Simulation summary

r²SCAN gives the VRh(001) surface (P2/m) (6.5 Å thin film) a surface energy of 2.61 J/m2.
LDA gives the SrMg2Rh(001) surface (Cmcm) (12.0 Å thin film) (remark: doubtful: it includes the strain energy of another functional's geometry) a surface energy of 0.83 J/m2.
SG4 predicts that the CsClF6(11-20) surface (R-3m) (8.6 Å thin film) (remark: doubtful: it includes the strain energy of another functional's geometry) has a surface energy of 0.05 J/m2.
GGA-PBEsol predicts that the ordered Mg0.8Zn0.2Se(100) surface (I-4m2) (4.1 Å thin film) has a surface energy of 0.41 J/m2.
r²SCAN predicts that the LaPt3Sb(100) surface (I4mm) (12.5 Å thin film) has a surface energy of 1.04 J/m2.
MACE-MPA-0 (machine-learned potential) predicts that the MnFe4Ni5(101) surface (P4/m) (8.9 Å thin film) has a surface energy of 2.74 J/m2.
PET-OMAD-S (machine-learned potential) predicts that the Rh3In(100) surface (Pmmn) (4.5 Å thin film) has a surface energy of 1.49 J/m2.
r²SCAN gives the (110) surface of ScPt2Zn (P4/mmm) (4.7 Å film) a surface energy of 1.21 J/m2.